DFT results

AgTeO$_3$ in P2$_1$/m, #11, Hg-for-Ag substitution (6-fold site), 1 in 8 by SCAN+rVV10 (remark: doubtful: it includes the strain energy of another functional's geometry) -> substitution energy 0.94 eV
YNi4Zn8 in C2/m by PBEsol -> density of states within about 0.4 eV of the Fermi level 0.521 states/eV per atom
Ba$_2$TiRuO$_6$ in Cmmm, #65, La-for-Ba substitution, 1 in 6 by r2SCAN -> substitution energy -2.06 eV
Co2NiCuAl4 in Pmm2, Ru substituting for Co (site 1 of 2), 1 in 8 by SG4 -> density of states within about 0.4 eV of the Fermi level 0.413 states/eV per atom
InAl$_6$P$_7$ in I$\bar{4}$m2, #119, neutral P monovacancy (site 3 of 4), 28-atom cell, from the pure elements by r2SCAN+D3(BJ) -> formation energy 4.62 eV
KTaN2 in I-42d by PET-MAD-S 1.6 (machine-learned potential) -> bulk modulus 53 GPa
MnPd$_5$S in P4/mmm, #123, Co-for-Mn substitution, 1 in 4 by r2SCAN+rVV10 -> substitution energy 1.63 eV
Ba3MgO in Pm-3m, neutral Mg vacancy, 40-atom cell, from the pure elements by MACE-MPA-0 (machine-learned potential) (remark: doubtful) -> formation energy 0.52 eV
LiBa2AlS4 in P21/m, (100) surface, 13.7 Å film by vdW-DF3-opt2 -> ionization energy 5.42 eV
Mg$_3$In in P6$_3$/mmc, #194, neutral Mg monovacancy, 24-atom cell, In-rich by PBEsol -> formation energy 0.47 eV
Y2CoMnO6 in P21/c, (010) surface, 11.1 Å film by r2SCAN -> electron affinity 4.49 eV
TaHf$_2$S$_4$Se$_2$ in Cm, #8 by MS0 (remark: doubtful: it includes the strain energy of another functional's geometry) -> formation energy -1.18 eV per atom